Calculated properties

formula & system & method & yttrium–oxygen separation along the bond to the leaving group [Å] & Y–F bond distance (new bond) [Å] & angle of the new bond relative to the bond to the leaving group [degrees] \\
\hline
intermediate (local minimum) of Y-O bond breaking in Y(OH)₂(H₂O)-OY(OH)₂(H₂O) (Y₂O₃ cluster model) by HF and H₃O⁺ in water & 3 further explicit waters, etchant at 1 mol/L, its parts already together, a path on which the metal first binds the new group; at this point: with the bond whole and a new group other than water on the metal & B3LYP-D4/C-PCM & 2.271 & 2.122 & 163 \\